Computed values

harmonic transition-state theory on r2SCAN+rVV10//rev-vdW-DF2 predicts that scission of surface-bound RhCl(PF3) into surface-bound RhCl and PF3 on Rh(111) predosed with I to 4.0 atoms/nm² (supercell area of 1.01 nm²) (remark: the same calculation in rev-vdW-DF2 missed its lab check on clean surfaces' barriers; the barrier may be too high, as the path starts above the reactants' lowest state; the slab's lower magnetic state isn't used) has a log10 of the rate constant of the forward reaction in s⁻¹ at 200 °C of 1.4, a log10 of the rate constant of the forward reaction in s⁻¹ at 300 °C of 3.3, a log10 of the rate constant of the forward reaction in s⁻¹ at 400 °C of 4.6 and a lg(k_rev/s⁻¹) at 300 °C, site-normalised, unit coverages of 0.6.
harmonic transition-state theory on r2SCAN+rVV10//rev-vdW-DF2 gives the reaction CN* → C* + N* on Al-terminated Al3Ti(110) (remark: the same calculation in rev-vdW-DF2 missed its lab check on barriers) a log10 of the rate constant of the forward reaction in s⁻¹ at 200 °C of 2.2, a log10 of the rate constant of the forward reaction in s⁻¹ at 300 °C of 4.1, a log10 of the rate constant of the forward reaction in s⁻¹ at 400 °C of 5.5 and a lg(k_rev/s⁻¹) at 300 °C, site-normalised, unit coverages of 0.3.
harmonic transition-state theory on RPBE//rev-vdW-DF2 gives the reaction Al(C2H5)2* + RhCl(CO)2* → Al(C2H5)2Cl* + Rh(CO)2* on Al/Rh-terminated RhAl(110) a log10 k_fwd (s⁻¹ per site, unit coverages) at 200 °C of 13.0, a log10 k_fwd (s⁻¹ per site, unit coverages) at 300 °C of 13.1, a log10 k_fwd (s⁻¹ per site, unit coverages) at 400 °C of 13.1 and a lg(k_rev/s⁻¹) at 300 °C, site-normalised, unit coverages of 6.0.
harmonic transition-state theory on r2SCAN+rVV10//rev-vdW-DF2 predicts that cyclo[C(O)CH2CHCHCHCHCHCH]* → cyclo[C(O)CHCHCHCHCHCHCH]* + H* on Cu(111) (remark: the same calculation in rev-vdW-DF2 missed its lab check on barriers) has a log10 of the rate constant of the forward reaction in s⁻¹ at 200 °C of 2.7, a log10 of the rate constant of the forward reaction in s⁻¹ at 300 °C of 4.6, a log10 of the rate constant of the forward reaction in s⁻¹ at 400 °C of 6.0, a lg(k_rev/s⁻¹) at 300 °C, site-normalised, unit coverages of 3.7 and a log10 of the fraction of gas-phase collisions with the surface that lead to reaction at 300 °C of 0.0.